formula  symmetry  theory  calculated band gap [eV]
Zn₃Mg₃Se₂Te₄  Cm, No. 8  HSE06  2.35